Simulation summary

When Mg2Zn3O5 (Imm2, No. 44) ((001) biaxial strain, ε = -1%) is calculated with r2SCAN, the d_max from Mg to its first coordination shell is 1.966 Å and the (001) out-of-plane strain is 1.469 %. We ran PBE on Mg5ZnO6 (P2/m, No. 10) (-2.4% uniaxial deformation along [001]) and found that its d_max from Mg to its first coordination shell is 2.128 Å and its ⟨ε_⊥⟩ is 0.451 %.